W2CrO9 (space group Cmmm), on the lattice of W2MoO9 by GGA-PBEsol → DOS near E_F (about ±0.4 eV) 0.260 states/eV per atom
ordered Ta0.5Nb0.5Mo2P3 (space group Cm), -3% biaxial strain in the (100) plane by r²SCAN (remark: doubtful: the average over energy may be far from the value at the Fermi level itself, and can even change the other way) → DOS near E_F (about ±0.4 eV) 0.415 states/eV per atom
ordered Si1.5Sn0.25Ge0.25C (space group P1), +1% biaxial strain in the (001) plane, other dimensions held by r²SCAN → DOS near E_F (about ±0.4 eV) 0.195 states/eV per atom, E_strain 2.668 meV atom⁻¹, direction-averaged in-plane stress σ_ip (positive for tension) 3.122 GPa
ordered Ta0.5Nb0.5N (space group Cm), -1% biaxial strain in the (010) plane by r²SCAN → DOS near E_F (about ±0.4 eV) 0.489 states/eV per atom, E_strain 2.530 meV atom⁻¹, direction-averaged in-plane stress σ_ip (positive for tension) -2.877 GPa
V2WMoTe8 (space group Pmm2), +0.75% biaxial strain in the (010) plane by rev-vdW-DF2 (remark: doubtful) → DOS near E_F (about ±0.4 eV) 0.538 states/eV per atom
NbMnIrNi (space group Pmm2), +0.5% uniaxial strain along [100] by GGA-PBEsol → DOS near E_F (about ±0.4 eV) 0.954 states/eV per atom, maximum local spin moment 2.697 μ_B, E_strain 0.208 meV atom⁻¹, stress along the uniaxial loading direction (positive for tension) 1.299 GPa
NbMo3Se8 (space group Pmm2), +3% uniaxial strain along [001] by r²SCAN (remark: doubtful) → DOS near E_F (about ±0.4 eV) 0.252 states/eV per atom
AuPdSn2 (space group P-31m) by LDA (remark: doubtful) → DOS near E_F (about ±0.4 eV) 0.368 states/eV per atom
CoPt3Si8 (space group Pmmm) by GGA-PBE → DOS near E_F (about ±0.4 eV) 0.198 states/eV per atom
ordered CuS0.5Se0.5 (space group P3m1), +1.5% uniaxial strain along [0001] by LDA → DOS near E_F (about ±0.4 eV) 0.350 states/eV per atom
ordered Cd1.5Mg0.5SnO3 (space group P4mm) by vdW-DF-cx (remark: doubtful: the average over energy may be far from the value at the Fermi level itself, and can even change the other way) → DOS near E_F (about ±0.4 eV) 0.078 states/eV per atom
CoNiSi4 (space group I4_1/amd), -1.6% uniaxial strain along [110] by GGA-PBE → DOS near E_F (about ±0.4 eV) 0.198 states/eV per atom, E_strain 2.256 meV atom⁻¹, stress along the uniaxial loading direction (positive for tension) -3.288 GPa
ordered NiSi0.25Ge0.75 (space group Pmn2_1), +2% uniaxial strain along [001] by vdW-DF-cx → DOS near E_F (about ±0.4 eV) 0.299 states/eV per atom
ordered TaW0.5Mo0.5Si4 (space group Cmm2) by r²SCAN → DOS near E_F (about ±0.4 eV) 0.229 states/eV per atom
Au5AgSn6 (space group P-3m1) by vdW-DF → DOS near E_F (about ±0.4 eV) 0.395 states/eV per atom
AuAg9In2 (space group P4/mmm), +1.2% biaxial strain in the (100) plane by GGA-PBEsol (remark: doubtful) → DOS near E_F (about ±0.4 eV) 0.255 states/eV per atom, E_strain 2.048 meV atom⁻¹